Simulation summary

According to r²SCAN+rVV10, the band of the bend of CH bonded to two C and Ru (mixed with the C-C stretch of CH bonded to two C and Ru; the 4th highest in wavenumber of 6 such; 2 modes per cell) at the reacting site before the step O-Ru(C5H5)(CO)2* + H2O → O-Ru(OH)(CO)2* + CpH (earlier: RuCpEt(CO)2 binds at O-H and loses Et as C2H6) on α-cristobalite SiO2(101) with 4.9 single silanols per nm² (1.6 nm² cell) (remark: not checked against measurements) has an IR intensity per cell with the field normal to the surface of 2.6 km/mol.